Task: estimate the r2SCAN+rVV10 with HSE06 band edges result for the S self-interstitial (S_{i}) in Cd2SeS (space group #115) (in the growth limit that most favours this defect).
Answer: formation energy with Fermi level in mid gap 1.44 eV

Task: estimate the HSE06 hybrid DFT result for a C dopant on an O site (CO) in delafossite CuScO2 (space group #166).
Answer: transition level above valence band (0/-1) 1.68 eV, transition level below conduction band (0/-1) 1.92 eV, transition level above valence band (-1/-2) 2.26 eV and transition level below conduction band (-1/-2) 1.34 eV

Task: estimate the r2SCAN meta-GGA result for the (101) surface of CeRu2P2 (space group I4/mmm) (ending in P over Ru).
Answer: outer atoms move out from slab middle (P) 0.04 Å

Task: estimate the r2SCAN with HSE06 band edges result for Fe on Si's site in BaSi2O5 (space group Pnma) (remark: further charges may be stable).
Answer: unpaired electrons (charge +1) 3, unpaired electrons (charge 0) 4, unpaired electrons (charge -1) 5 and unpaired electrons (charge -2) 4

Q: What does r2SCAN meta-GGA give for a neutral Ca monovacancy (VCa) in CaLaPtGe2 (space group #12) (Ca-rich regime)?
A: The formation energy is 3.2 eV.

Q: What does r2SCAN meta-GGA give for U4Tc7Si6 (space group Im-3m)?
A: The states at Fermi level with spin-orbit coupling is 0.72 per eV per atom.

Task: estimate the r2SCAN meta-GGA result for a Zn2InGa2(101) slab (space group #139) (outermost layer In, subsurface Ga).
Answer: work function 4.2 eV

Q: What does r2SCAN+U give for a CuNiCr2O8(112) slab (space group #12) (outermost layer O, subsurface 2 O)?
A: The surface energy is 0.5 J/m2.